First-principles data

non-crystalline InGaZnO4, O atom (bonded to 3 In and 1 Zn; 3.53 Å from the defect) at an O vacancy (charge 0; the missing O was bonded to 1 In and 2 Ga; nearest metals Ga at 1.6 Å, Ga at 1.8 Å, In at 2.3 Å, Zn at 2.9 Å and Zn at 3.0 Å) by r2SCAN (remark: such values missed their lab check; a learned potential made the glass) -> ¹⁷O quadrupole coupling C_Q (eQV_zz/h) -2.49 MHz, asymmetry ηQ of the quadrupole coupling tensor 0.46